crystal & space group & case & method & remark & result \\
\hline
PtAgCuNi & Pmmm & on the lattice of PtAgCuAl & DFT (PBEsol) & - & mean distance to the nearest neighbour 2.636 Å; mean distance from the Ni site to its 12 nearest neighbours 2.723 Å \\
CoAgCu & P3m1, No. 156 & - & EAM (force field) & - & elastic constant C44 33.84 GPa \\
MoSe$_{2}$ & - & free-standing 2D crystal, uniaxial strain of +2% in the sheet plane, transverse to the shortest primitive vector, no Poisson relaxation & DFT (PBE) & without LO-TO splitting & highest zone-center phonon 339 cm⁻¹ \\
Ga$_{3}$InSb$_{4}$ & R3m, No. 160 & - & MACE-MPA-0 (machine-learned potential) & - & formation energy -0.14 eV per atom \\